* LiCuMnTe2 (Fdd2): DFT-r2SCAN ΔHf -0.6 eV/atom
* MgMnS2 (P-6m2): r²SCAN+rVV10 ΔHf -1.4 eV/atom